Task: estimate the LDA result for a free-standing 2D crystal of rhombohedral Ag2MoBr6 (space group R-3) (1 ML) (remark: doubtful: it includes the strain energy of another functional's geometry).
Answer: E_f -0.59 eV/atom

Task: estimate the PBEsol result for orthorhombic Cu2CdSiS2Se2 (space group Fmm2).
Answer: E_f -0.45 eV/atom

Task: estimate the SevenNet-l3i5 (machine-learned potential) result for monoclinic CaLaGaS4 (space group P21/m).
Answer: E_f -1.59 eV/atom

Task: estimate the HSE06 result for hexagonal RbSe (space group P-62m).
Answer: E_f -1.04 eV/atom

Task: estimate the r2SCAN result for Ti2In5 (space group P4/mbm).
Answer: E_f -0.24 eV/atom

Task: estimate the rVV10 result for a sheet of Hf2NbTe6 (space group C2/m) (1 layer).
Answer: E_f -0.48 eV/atom

Task: estimate the N12 result for trigonal SrPb5Te6 (space group P-31m).
Answer: E_f -0.49 eV/atom

Task: estimate the r2SCAN result for cubic RhPdNiAl (space group F-43m) (remark: doubtful: it includes the strain energy of another functional's geometry).
Answer: E_f -0.54 eV/atom

Task: estimate the r2SCAN result for hexagonal Mg4IrPdIn2 (space group P-6m2).
Answer: E_f -0.41 eV/atom

Task: estimate the r2SCAN result for tetragonal Yb2PdPt5 (space group I4/mmm).
Answer: E_f -0.82 eV/atom

Q: What does r²SCAN+D3(BJ) give for tetragonal Ta5Te2 (space group I4/mmm)?
A: The E_f is -0.22 eV/atom.

Task: estimate the HSE06 result for orthorhombic SrCa3Ge2O8 (space group Amm2).
Answer: E_f -2.55 eV/atom